rhombohedral BiRuO3 [#160] by r2SCAN meta-GGA (remark: doubtful: it includes the strain energy of another functional's geometry) → formation energy from the elements -0.96 eV per atom
monoclinic Fe3NiP4 [#8] by r2SCAN+rVV10 (remark: doubtful: it includes the strain energy of another functional's geometry) → formation energy from the elements -0.21 eV per atom
rhombohedral InGa2AlSe6 [#146] by DFT (PBEsol) (remark: doubtful: it includes the strain energy of another functional's geometry) → formation energy from the elements -0.50 eV per atom
monoclinic HfGeSi2O8 [#6] by SevenNet-0 (machine-learned potential) → formation energy from the elements -2.53 eV per atom
cubic Sn2AlBiO6 [#225] by r2SCAN meta-GGA → formation energy from the elements -1.42 eV per atom
trigonal In3PAs2 [#156] by DFT (PBEsol) → formation energy from the elements -0.19 eV per atom
Zn6S5Se [P3m1] by DFT (PBEsol) → formation energy from the elements -0.78 eV per atom
orthorhombic Ta2CuAl [#47] by DFT (PBEsol) → formation energy from the elements -0.06 eV per atom
K3MgMn2F9 [P4/mmm] by PBE+U → formation energy from the elements -3.21 eV per atom
Al2AsSb [P-4m2] by PET-OMAD-S+D3(BJ) (machine-learned potential) → formation energy from the elements -0.17 eV per atom
WSbBi [Pmn21] by PET-OMAD-S (machine-learned potential) (remark: doubtful: it relaxed to a cell whose proportions differ from the given one's by over 8%) → formation energy from the elements 0.52 eV per atom
La4LiGaO8 [C2/m] by DFT (PBE) (remark: doubtful: it includes the strain energy of another functional's geometry) → formation energy from the elements -3.02 eV per atom
trigonal CuInTe2 [#156] by r2SCAN meta-GGA → formation energy from the elements -0.31 eV per atom; vs measured: CuInTe2 (I-42d): formation enthalpy -107.1 kJ/mol
YHfRu2 [P4/mmm] by r2SCAN+rVV10 (remark: doubtful: it includes the strain energy of another functional's geometry) → formation energy from the elements -0.61 eV per atom
trigonal Hf2Pt3Se10 [#164] by r2SCAN meta-GGA (remark: doubtful: it includes the strain energy of another functional's geometry) → formation energy from the elements -0.88 eV per atom
Al8N5P3 [P3m1] by rSCAN (remark: doubtful: it includes the strain energy of another functional's geometry) → formation energy from the elements -1.03 eV per atom